Computed values

[B3LYP+SOC] Li₄Ga₄S₄Te₃Se [#1] (remark: doubtful: it includes the strain energy of another functional's geometry): energy of mixing from LiGaSTe and LiGaSSe in the Cc structure = 5.415 meV/atom